- Nb2MoMn [Fm-3m]: r²SCAN interband ε2 (0.5 eV) 65, interband ε2 (0.75 eV) 54, interband ε2 (1 eV) 42, interband ε2 (1.25 eV) 38, interband ε2 (1.5 eV) 32, interband ε2 (2 eV) 29